hybrid DFT (HSE06) predicts that Ca6ZrS8 (Fm-3m) has a minimum optical phonon frequency ω_min at the Γ point (imaginary modes negative) of 106.3 cm⁻¹.

DFT (PBEsol) predicts that monoclinic Sr5MgS6 (No. 12) (on the lattice of Ca5MgS6) has a static k value of 10.9.

DFT (r2SCAN) gives Pd5In (P-6m2) a ρλ along the c-axis of 19.83 10⁻¹⁶ Ω m².

DFT (r2SCAN) gives monoclinic BaMg4O5 (No. 12) a theoretical density of 4.264 g/cc, an average nearest-neighbor distance ⟨d_NN⟩ of 2.106 angstrom, a unit-cell edge length a of 10.05 angstrom, a lattice parameter b of 3.077 angstrom, a lattice constant c of 8.622 angstrom and a conventional unit cell angle β of 113.2 °.

DFT (r2SCAN) predicts that tetragonal Sc2RuPd (No. 123) has a ρλ along the c-axis of 16.11 10⁻¹⁶ Ω m².

DFT (r2SCAN) gives rhombohedral Cd4SSeTe2 (No. 160) a minimum optical phonon frequency ω_min at the Γ point (imaginary modes negative) of 23.80 cm⁻¹, a lattice thermal conductivity at 300 K, averaged over x, y and z of 3.368 W/m-K, a lattice thermal conductivity κ_⊥ (normal to c) at 300 K of 3.608 W/m-K and a κ_l,avg (300 K, no isotope scattering) of 3.413 W/m-K.

DFT (PBEsol) gives Zn2Cd2SeTe3 (C2) a volume per atom of 29.3 Å^3/atom.

DFT (PBEsol) predicts that tetragonal ZnAgAl2 (No. 123) has a volume per atom of 15.9 Å^3/atom.

DFT (PBEsol) predicts that rhombohedral Li3SbS3Te (No. 160) has a static k value of 5.3.

optB86b-vdW predicts that CdPt5As (P4/mmm) has an average DOS within approximately ±0.2 eV of the Fermi level of 0.463 states/eV per atom.

r2SCAN+rVV10 gives orthorhombic TiWB2 (No. 38) a volume per atom of 10.2 Å^3/atom.

MACE-MPA-0 (machine-learned potential) predicts that monoclinic CsNaPdO2 (No. 12) has a volume per atom of 20.7 Å^3/atom.

hybrid DFT (HSE06) predicts that cubic TaRuCoZn (No. 216) has a bulk modulus B_0 of 239 GPa.

DFT (PBEsol) gives tetragonal AuAg3 (No. 139) (-1% biaxial strain in the (001) plane) a volume per atom of 16.6 Å^3/atom.

PET-OMAD-S (machine-learned potential) gives tetragonal BaPtCuGe2 (No. 119) a minimum optical phonon frequency ω_min at the Γ point (imaginary modes negative) of -26.65 cm⁻¹.

HSE12s predicts that monoclinic Pb2Si3 (No. 12) has a theoretical band gap of 0.00 eV.

DFT (PBEsol) gives rhombohedral YMn2Hg (No. 160) (remark: doubtful) a theoretical density of 8.666 g/cc, an average nearest-neighbor distance ⟨d_NN⟩ of 2.645 angstrom, a unit-cell edge length a of 4.174 angstrom, a lattice constant c of 15.22 angstrom and a mean distance between the mercury site and the 6 closest atoms of 2.709 angstrom.

DFT (PBEsol) gives trigonal CsTiO6Cl (No. 149) (-2.4% biaxial strain in the (0001) plane) (remark: without LO-TO splitting) a highest phonon wavenumber at q = 0 (without LO–TO splitting) of 774 cm⁻¹.

PET-OMat-S (machine-learned potential) gives orthorhombic In2Se (No. 63) (on the lattice of In2Te) (remark: without LO-TO splitting) a highest phonon wavenumber at q = 0 (without LO–TO splitting) of 102 cm⁻¹.

AM05 gives cubic La6AlInC2 (No. 225) a volume per atom of 27.4 Å^3/atom.

DFT (r2SCAN) gives rhombohedral In3Al2As5 (No. 160) (at 3 GPa) a minimum optical phonon frequency ω_min at the Γ point (imaginary modes negative) of 33.66 cm⁻¹.

DFT (PBEsol) predicts that trigonal PbGe9Si2 (No. 156) has a volume per atom of 23.5 Å^3/atom.

DFT (r2SCAN) predicts that tetragonal AlTe (No. 140) has a theoretical density of 4.461 g/cc, an average nearest-neighbor distance ⟨d_NN⟩ of 2.800 angstrom, a unit-cell edge length a of 8.352 angstrom, a lattice constant c of 6.599 angstrom and an avg. distance from Al to its 4 NNs of 3.017 angstrom.

DFT (r2SCAN) gives trigonal TiMoGeC3 (No. 156) (-1.6% biaxial strain in the (0001) plane) a unit-cell edge length a of 3.291 angstrom, a lattice constant c of 15.91 angstrom, a theoretical density of 5.617 g/cc, an average nearest-neighbor distance ⟨d_NN⟩ of 1.992 angstrom, a minimum first-shell distance around Ge of 1.990 angstrom and a longest Ge bond length in the first coordination shell of 2.074 angstrom.